Crystal & Space group & Case & Theory & Remark & Minimum principal value of the onsite force-constant tensor Φii of the hydrogen atom [eV/Å²] & Intermediate principal on-site spring constant k_mid of hydrogen [eV/Å²] & H self-force constant along the stiffest principal axis [eV/Å²] \\
\hline
α-beryllium oxide & - & point defect H_O, q = +1 & r²SCAN & - & 4.0 & 4.4 & 4.4 \\
zinc-blende GaAs & F-43m & H on As's site, charge -2, H relaxed off the site, like an interstitial beside a vacancy & GGA-PBEsol & from a small supercell, whose images affect the defect strongly; rough, as an atom is too loosely held to be harmonic; rough, as it relaxed to another structure than r2SCAN's; that move may be an artifact of one k-point; rough, as its distortion may be an artifact of one k-point & 0.6 & 1.4 & 9.2 \\
BN & F-43m & H on N's site, charge +2 & r²SCAN & - & 3.9 & 3.9 & 5.2 \\